With r2SCAN+rVV10, we obtain for the etch step *Ru + *Cl → RuCl(g) (the Ru is an adatom, and takes Cl from the terrace) on Ru(0001) at a terrace loading of 1.0 Cl/nm² (1.01 nm² cell) (remark: a structure isn't fully relaxed) a Bader charge of the reacting Cl atom at the transition state of -0.54 e.
With r2SCAN+rVV10, we obtain for the reaction SiCl3CH3(g) → SiCl2CH3* + Cl* (dissociative adsorption) at two neighbouring top atoms (bare Si and bare Si) on 4H-SiC(0001) with H on all other sites (0.98 nm² cell) a Bader charge of the reacting Cl atom at the transition state of -0.79 e.
Calculations on the etch step *Pt + *Cl → PtCl(g) (the Pt is an adatom, and takes Cl from the terrace) on Pt(111) with 0.9 Cl per nm² on its terrace (1.07 nm² cell) with r2SCAN+rVV10 (remark: its electronic state is in doubt; the saddle may be that of another motion) yield a Bader charge of the reacting Cl atom at the transition state of -0.39 e.
Calculations on the reaction MoO2Cl2 → MoO2Cl* + Cl* at a full inhibitor layer of chlorotrimethylsilane (bound by SiMe3Cl → SiC3H9* + Cl*; 2.0 per nm²) on clean (110) facet of Mo (1.54 nm² cell) with r2SCAN+rVV10 (remark: an unconfirmed saddle; the inhibitors move aside, over an unknown barrier) yield a Bader charge of the reacting Cl atom at the transition state of -0.63 e.